Calculated properties

We ran PBEsol+SOC on BaSi2 (space group P6/mmm) (under uniaxial strain of +0.5% in the [11-20] direction) and found that its mean density of states in a window of roughly ±0.2 eV centred on E_F is 0.600 states/eV per atom and its mean magnitude of the group velocity on the Fermi surface is 5.600 10⁵ m/s.